Relaxed structures from a DFT study of the reaction O-H* + O-Ta(NtBu)(NEt2)2* → (O)2Ta(NtBu)(NEt2)* + HNEt2 (later ligand exchange; following O-H* + Ta(NtBu)(NEt2)3 → O-Ta(NtBu)(NEt2)2* + HNEt2; the grafted Ta is bonded to one O of the surface) on amorphous Ta2O5 with 4.7 OH per nm²

They can include metastable forms and reference structures, such as a clean host or a free molecule. Learned potentials proposed many of the starting structures, and made any amorphous part.

A slab (C8H29N2O66Ta25), relaxed in r2SCAN+rVV10 with the first 49 atoms held:
130
Lattice="11.1278 0 0 -0.443 11.4116 0 0 0 30" pbc="T T F"
H 3.724 9.519 6
H 2.882 7.387 6.176
O 2.842 9.295 6.318
O 2.924 6.495 6.567
H 0.595 9.244 6.573
H 1.854 0.684 7.546
O 0.745 9.534 7.479
H 6.773 5.905 7.679
O 9.882 7.999 7.74
O 7.698 6.181 7.752
O 4.599 10.292 7.785
O 2.536 0.328 8.125
O 4.84 5.154 8.054
Ta 2.679 9.712 8.248
Ta 3.183 6.081 8.387
O 7.596 0.341 8.471
O 9.711 10.951 8.577
H 5.228 4.592 8.747
O 1.61 5.16 8.701
O 10.525 2.332 8.774
O 10.202 5.142 8.752
Ta 9.133 6.652 8.841
O 3.209 7.957 8.753
Ta 5.841 0.005 9.033
O 1.934 2.64 8.963
Ta 10.502 9.309 9.037
O 4.866 1.625 9.154
Ta 9.224 1.087 9.33
Ta 0.372 3.85 9.551
O 7.918 2.576 9.663
O 1.227 9.526 9.707
Ta 3.028 1.444 9.814
O 8.508 8.423 9.819
O 3.427 10.754 9.916
O -0.254 7.551 10.128
O 3.652 5.792 10.381
O 8.093 5.994 10.474
O 5.946 4.169 10.618
O 5.814 10.594 10.649
Ta 7.89 4.029 10.814
O 9.86 3.814 10.904
O 9.649 0.663 11.041
O 5.704 8.032 10.97
O 10.435 9.963 11.014
O 1.763 1.004 11.234
O 3.557 2.826 11.165
O 1.224 3.877 11.188
Ta 7.494 7.897 11.373
O 2.809 8.551 11.393
Ta 4.319 4.605 11.567
Ta 0.794 8.418 11.574
Ta 4.365 9.51 11.562
Ta -0.214 11.384 12.234
O 7.63 9.415 12.489
O 3.836 11.172 12.543
O -0.018 1.997 12.57
O 8.007 3.547 12.58
O 1.298 6.855 12.588
Ta 1.961 2.705 12.72
O 10.17 8.067 12.656
O 1.004 9.968 12.726
Ta 10.062 3.599 12.912
O 5.406 5.396 12.938
O 2.912 4.651 13.002
O 9.986 5.424 13.026
O 7.68 6.818 13.015
O 4.802 8.885 13.285
O 3.613 2.319 13.655
O 9.709 11.005 13.666
O 1.705 0.864 13.778
O 0.773 3.902 13.799
Ta 3.579 0.42 14.103
Ta 9.616 7.067 14.093
O 7.421 0.339 14.195
Ta 1.736 5.822 14.167
Ta 8.105 10.213 14.175
Ta 6.537 5.827 14.374
O 9.375 3.008 14.639
O 3.016 7.142 14.728
O 0.093 6.703 14.966
O 8.693 8.544 14.984
O 3.084 10.094 15.027
Ta 4.202 8.564 15.093
O 8.422 5.675 15.151
O 5.664 7.1 15.319
O 5 0.886 15.379
O 6.469 4.262 15.426
O 6.11 9.705 15.365
Ta 8.333 3.773 15.941
O 1.793 5 15.912
Ta 6.731 0.518 16.017
H 0.726 2.313 15.974
H 6.458 9.193 16.108
O 8.218 10.973 16.155
H 0.22 11.329 16.24
H 2.334 1.799 16.423
O 7.512 2.148 16.599
C 1.305 1.891 16.812
H 8.489 10.41 16.886
C 0.733 0.521 17.147
O 4.268 8.691 17.061
O 9.659 4.235 17.156
Ta 0.54 4.525 17.297
H 10.86 0.628 17.57
H 4.501 7.917 17.583
H 1.596 8.015 17.649
O 5.769 11.107 17.649
H 5.211 10.309 17.7
N 1.29 2.845 17.924
H 0.92 11.4 17.861
H 3.705 1.381 18.185
H 3.961 3.122 18.345
H 0.044 8.183 18.486
N 0.844 5.65 18.621
H 3.338 6.387 18.562
C 1.118 8.043 18.629
C 3.528 2.244 18.83
C 2.045 2.466 19.109
H 1.514 8.898 19.183
C 1.378 6.737 19.392
C 2.889 6.518 19.55
H 1.61 1.561 19.551
H 4.063 2.064 19.764
H 1.913 3.269 19.834
H 3.084 5.612 20.128
H 3.359 7.364 20.057
H 10.757 6.93 20.651
C 0.704 6.783 20.765
H 0.866 5.846 21.3
H 1.106 7.602 21.367
